Simulation summary

| Formula | Space group | Theory | E_form [eV atom⁻¹] |
|---|---|---|---|
| CsRbCl2 | P4/mmm | r²SCAN | -2.21 |